{"formula": "rutile SnO2", "case": "In_Sn center, charge 0, spin 1/2, about Cs symmetry, nucleus: Sn with 6 O at 2.06 to 2.08 Å, 4.78 Å from the atom with the most spin, mean of 2 alike", "xc": "PBEsol on HSE06 geometries", "remark": "the isotropic part lacks core polarization", "Fermi contact term of the ¹¹⁹Sn hyperfine interaction [MHz]": 24.9, "A_dip(¹¹⁹Sn) (A∥ = A_iso + 2A_dip) [MHz]": -0.17}